First-principles data

| crystal | symmetry | system | method | remark | ΔE_sub [eV] |
|---|---|---|---|---|---|
| HfAuIn | F-43m | Ag substituting for Au, 1 in 16 | MS0 | doubtful: it includes the strain energy of another functional's geometry | 1.50 |